Computed values

We ran OFR2 on PtAlSn [F-43m] and found that its calculated energy band gap is 0.00 eV. We ran SevenNet-l3i5+D3(BJ) (machine-learned potential) on RuLuNaH6 [F-43m, #216] and found that its ΔE_f is -0.51 eV per atom. When Ca6MgCd3In2 [I4mm] is calculated with DFT-HSE06, the ΔE_f is -0.35 eV per atom. We ran PET-OMat-S (machine-learned potential) on Ni4PdMo [F-43m, #216] and found that its speed of sound (longitudinal, polycrystalline) is 5.966 km/s, its transverse elastic wave velocity in the polycrystal is 3.239 km/s and its Debye temperature Θ_D from the average sound velocity is 468.7 K. When Al6AgCuNb4 [C2/m, #12] is calculated with DFT-PBEsol, the Debye temperature Θ_D from the average sound velocity is 466.1 K. We ran DFT-r2SCAN on wurtzite MgTe (under 4 GPa) (remark: without LO-TO splitting) and found that its ω_max(Γ) is 294 1/cm. We ran DFT-HSE06 on ZrGeSb [P4/nmm, #129] (uniaxial ε_[001] = +2%, ε_⊥ = 0) (remark: without LO-TO splitting) and found that its ω_max(Γ) is 206 1/cm. We ran DFT-r2SCAN on CuPdRhHf [Pmmm, #47] and found that its density of states N(E) averaged over approximately E_F ± 0.2 eV is 0.205 states/eV per atom and its average Fermi velocity is 3.684 10⁵ m/s. We ran DFT-PBEsol on InTlCaBr3Cl [Cm, #8] and found that its ΔE_f is -1.43 eV per atom. When TlGeI3 [R-3] (on the lattice of TlSnI3) is calculated with DFT-HSE06 (remark: without LO-TO splitting), the ω_max(Γ) is 176 1/cm. We ran DFT-PBEsol on Cd3SbBr2Cl [Pm, #6] and found that its average electron effective mass is 0.14 m₀. We ran DFT-r2SCAN on Al2GaB2P5 [R3m, #160] (in the GaAl2B2As5 lattice) (remark: without LO-TO splitting) and found that its ω_max(Γ) is 690 1/cm.